{"formula": "CrNbHfN3", "sg": "P3m1", "case": "uniaxial strain ε = +1% along [0001]", "xc": "GGA-PBE", "density of states N(E) averaged over approximately EF ± 0.2 eV [states/eV per atom]": 0.337, "spin polarisation of the electronic states near the Fermi level [%]": -6.48, "max. atomic spin moment ms [μB]": 2.326}